When rhombohedral Ga₂C (R-3m) is calculated with r²SCAN, the magnetic moment is 0.0 μB/atom.
We ran r²SCAN+U on trigonal NaFeMoO₅ (P3m1) and found that its shear modulus is 29 GPa and its Young's modulus is 76 GPa.